{"compound": "fcc Rh Σ7 (321)[1̄11] symmetrical tilt boundary containing Ti", "system": "solute coverage of one atom per 0.81 nm²", "method": "r2SCAN", "remark": "only its sign was checked against measurements; the host has moments that may be an artifact", "Rice-Wang change in the work of separation per solute atom (negative if embrittling) (solute at its most stable site on either fracture surface) [eV]": -0.30, "change in the work of separation per area (solute at its most stable site on either fracture surface) [J/m²]": -0.06}
{"compound": "extra copper atom in amorphous hydrogenated silicon carbide (a-SiC:H) with H content of 42%", "system": "averaged over the lowest-energy site in each cell", "method": "DD-PBE0 on r2SCAN geometries", "remark": "not checked against measurements; the glass is a bond-switching model", "transition level above valence band (+1/0) [eV]": 1.90, "transition level above valence band (0/-1) [eV]": 2.14}
{"compound": "the Al adatom on Al-terminated CsCl-type OsAl(100)", "system": "ideal cut, lowest-energy termination", "method": "r2SCAN", "remark": "not checked against measurements; uses lower magnetic states in which it wasn't relaxed", "effective formation energy (against the bulk, stoichiometric crystal at 300 °C) [eV]": 1.60}
{"compound": "interfacial H at coincident Rh(111)/w-AlN(0001̄) (N-terminated)", "system": "areal solute density 1/0.75 nm⁻², commensurate 4:3 surface cells, θ = 30°, ε(AlN) = -0.1%, -0.1%", "method": "r2SCAN", "remark": "this method missed its lab check; an idealized interface, with no sites tried inside the AlN", "Rice-Wang change in the work of separation per solute atom (negative if embrittling) (solute on the Rh fracture surface) [eV]": -0.77, "change in the work of separation per area (solute on the Rh fracture surface) [J/m²]": -0.16}
{"compound": "the reaction SiH2I2* → SiHI2* + H* on Si-terminated NiSi2(111)", "method": "rev-vdW-DF2", "remark": "not checked against measurements", "reaction energy (each species adsorbed separately) [eV]": -0.88}
{"compound": "gaseous GeClI", "system": "name: chloroiodogermylene", "method": "CCSD(T)//ωB97X-D3(BJ)", "remark": "not checked against measurements; probably a little low, as the bonds to iodine come out too short", "vertical electron affinity [eV]": 1.43, "anion vertical detachment energy [eV]": 1.82}
{"compound": "Ti₃AlC(001)/a-HfO₂/Ti₃AlC(001) stack", "system": "model's 6 O atoms bonded to three Hf and one Ti in the amorphous HfO2 in a stack", "method": "PBEsol on r2SCAN geometries", "remark": "atoms' shifts narrowly missed their lab check; one small model of the interface; the stack's own moments are left out; the shift's zero is unsure by a few tenths of an eV", "mean initial-state O 1s binding-energy shift (relative to the mean line 3 to 5.5 Å from the metal in the amorphous HfO2) [eV]": 0.38, "lowest initial-state O 1s binding-energy shift (relative to the mean line 3 to 5.5 Å from the metal in the amorphous HfO2) [eV]": 0.18, "highest initial-state O 1s binding-energy shift (relative to the mean line 3 to 5.5 Å from the metal in the amorphous HfO2) [eV]": 0.64}
{"compound": "one Zr atom on free-standing monolayer 1H-MoS2 with three empty S columns about one ring", "system": "where it lands", "method": "r2SCAN+rVV10", "remark": "this method missed its lab check", "distance from the sheet's mid-plane [Å]": 1.79}
{"compound": "monoclinic Hf₀.₅Zr₀.₅O₂, space group P21/c, with Ti substituted on 12.5% of the cation sublattice", "system": "polar-phase (001) in-plane lattice, ε_∥ = +2%, this phase in its lowest-energy epitaxial orientation, single quasirandom Hf₁₄Zr₁₄Ti₄O₆₄ supercell", "method": "r2SCAN+rVV10", "remark": "not checked against measurements", "shortest edge of the pseudocubic cell [Å]": 5.094, "middle edge of the pseudocubic cell [Å]": 5.096, "longest edge of the pseudocubic cell [Å]": 5.340}
{"compound": "zinc blende Al0.67Sc0.33N with Gd on 4.17% of the cation sites", "system": "stress-free, one quasi-random Al30Sc16Gd2N48 cell", "method": "r2SCAN+rVV10", "volume per cation site [Å³]": 23.86}
{"compound": "reaction RuCp2(g) + 5 N2H4(g) → Ru(s) + 10 HCN(g) + 10 H2(g)", "method": "r2SCAN+rVV10//rev-vdW-DF2", "remark": "this method missed its lab check, putting depositions too far uphill", "electronic reaction energy [eV]": 12.25, "reaction free energy with each gas at 1 bar (200 °C) [eV]": -0.19, "reaction free energy with each gas at 1 bar (300 °C) [eV]": -2.19, "reaction free energy with each gas at 1 bar (400 °C) [eV]": -4.23}
{"compound": "a free-standing (101) film of 5 cation layers cut from tetragonal (P42/nmc) Hf0.5Zr0.5O2", "system": "indexed on a 3.6 × 3.6 × 5.2 Å cell, Hf and Zr in alternate planes, with 4 × (O replaced by NH) on each face per 45 Å² cell", "method": "one-shot HSE06 on r2SCAN+rVV10 orbitals and geometries", "remark": "not checked against measurements; sensitive to the arrangement of H", "change in ionisation energy from the bare film (from the bulk band edge, mean of both faces) [eV]": -1.65}
{"compound": "TiN(100) (clean surface)", "system": "C atom (in C5H2F5O2; bonded to 2 C and O; one of 2 alike) of reacted hexafluoroacetylacetone (enol) (split into C5H2F5O2 (on Ti) and F (on Ti)), θ = 0.86 nm⁻²", "method": "r2SCAN ΔSCF on r2SCAN+rVV10 geometries", "remark": "not checked against measurements; other products may be lower", "core-level C 1s binding-energy shift (relative to C bonded to O and 2 C in gaseous Hhfac, 1.31, 1.36 and 1.52 Å from its heavy neighbours, after adding the adsorbate-free surface's work function) [eV]": -4.53, "initial-state part of the C 1s shift (relative to C bonded to O and 2 C in gaseous Hhfac, 1.31, 1.36 and 1.52 Å from its heavy neighbours, after adding the adsorbate-free surface's work function) [eV]": -2.50, "final-state (screening) part of the C 1s shift (relative to C bonded to O and 2 C in gaseous Hhfac, 1.31, 1.36 and 1.52 Å from its heavy neighbours, after adding the adsorbate-free surface's work function) [eV]": -2.03}
{"compound": "fluorinated wurtzite ZnO(10-10), with 11.9 F per nm²", "system": "Cl atom (bonded to 2 Zn of the surface) of reacted HfCl4 (split into Cl3Hf (on F, O and Zn) and Cl (on Zn)), θ = 0.75 nm⁻²", "method": "r2SCAN on r2SCAN+rVV10 geometries", "remark": "the surface is metastable, as it has a lower form; other products may be lower", "Bader charge of Cl (ground state) [e]": -0.56, "Bader charge of Cl (with the core hole, counting its charge) [e]": 0.10, "adsorbate's gain of Bader electrons with the core hole (which overstates the charge transfer)": 0.30}
{"compound": "gas-phase dissociative electron attachment e⁻ + InMe2(NHtBu) → InMe(NHtBu)⁻ + CH3", "method": "r2SCAN-D4//ωB97X-D3(BJ)", "remark": "not checked against measurements", "thermochemical threshold energy at 0 K [eV]": 0.91}
{"compound": "dissociative (e,2e) reaction of gas-phase PF₂Br leading to neutral PF₂ and the Br⁺ ion", "method": "PBE0-D3(BJ)//ωB97X-D3(BJ)", "remark": "not checked against measurements", "thermochemical threshold energy at 0 K [eV]": 14.72}
{"compound": "gas-phase electron-impact dissociative ionization e + SeH(SH) → Se(SH)⁺ + H + 2e", "method": "ωB97M-V//ωB97X-D3(BJ)", "remark": "not checked against measurements; a ground state's spin is unsure", "thermochemical threshold energy at 0 K [eV]": 11.92}
{"compound": "wurtzite AlN", "space_group": "P63mc", "system": "N on Al's site, net spin 1 μB at charge +3 and 0 μB at charge +2, in a metastable form at charge +2", "method": "DD-r2SCAN", "remark": "such values missed their lab check", "relaxation energy (charge +3, from the geometry of charge +2) [eV]": 0.90, "Huang Rhys factor (charge +3, from the geometry of charge +2)": 14, "effective phonon energy (charge +3, along the +3/+2 configuration coordinate) [meV]": 58, "relaxation energy (charge +2, from the geometry of charge +3) [eV]": 0.92, "Huang Rhys factor (charge +2, from the geometry of charge +3)": 14, "effective phonon energy (charge +2, along the +3/+2 configuration coordinate) [meV]": 60}
{"compound": "single In dopant replacing a host atom 1.4 Å under the Mo(100) surface", "method": "BEEF-vdW on rescaled rev-vdW-DF2 geometries", "remark": "the same calculation in rev-vdW-DF2 missed its lab check on pure metals", "substitution energy (In taken from gaseous InH3 minus 3/2 H2, Mo returned to solid Mo) [eV]": -1.29, "segregation energy (from the like site 4.6 Å deep, negative if this site is favored) [eV]": -0.72}
{"compound": "beta-N₄Si₃", "system": "complex of N-site C and Si-site C, charge +2, C1 but nearly Cs symmetry, local vibrational mode: the 2nd highest of 3", "method": "HSE06 at r2SCAN's lattice", "harmonic wavenumber [cm-1]": 1325}
{"compound": "the aqueous cleavage of the Si-Si bond of SiH2(OH)-SiH2OH (a cluster model of silicon) by OH⁻", "system": "3 further explicit waters, etchant at 1 mol/L, associative path", "method": "LC-ωPBE-D3(BJ)/SMD//B3LYP-D4", "remark": "this method missed its lab check", "Gibbs energy of the reactant complex relative to the separated reactants (25 °C) [kJ/mol]": -13.4, "Gibbs energy of the first transition state relative to the separated reactants (Si-O forms and H transfer, 25 °C) [kJ/mol]": 25.5, "Gibbs energy of the first intermediate relative to the separated reactants (adduct, 25 °C) [kJ/mol]": 16.0, "Gibbs energy of the second transition state relative to the separated reactants (Si-Si breaks, 25 °C) [kJ/mol]": 47.7, "Gibbs energy of the second intermediate relative to the separated reactants (with the bond broken and a new group on the center, 25 °C) [kJ/mol]": 18.2, "Gibbs energy of the third transition state relative to the separated reactants (H transfer, 25 °C) [kJ/mol]": 21.6}
{"compound": "gaseous WBr", "system": "name: tungsten monobromide", "method": "PBE0-D3(BJ)//ωB97X-D3(BJ)", "remark": "not checked against measurements; includes a large, rough spin-orbit shift", "vertical ionization energy [eV]": 8.00, "adiabatic ionization energy [eV]": 7.84, "vertical electron affinity [eV]": 1.36}
{"compound": "α-Al₂O₃ (surface orientation (0001), no adsorbates)", "system": "ordered monolayer of the carboxylic acid C12H22O2 (R-COOH → RCOO* + H*, R = undec-10-enyl, H* on a surface anion), packing density 3.41 molecules/nm², 2 per supercell", "method": "rev-vdW-DF2", "remark": "not checked against measurements", "reaction energy per molecule (from the uncoated surface and the gas, negative if favourable) [eV]": -3.08, "reaction energy per area (from the uncoated surface and the gas, negative if favourable) [eV/nm²]": -10.5}
{"compound": "tetragonal perovskite BaO₃Ti", "system": "Ti-site Nb", "method": "r2SCAN with HSE06 band edges", "remark": "the perfect host is probably unstable at 0 K; a further charge may be stable; this method missed its lab check", "highest stable charge [e]": 1, "lowest stable charge [e]": 0.00}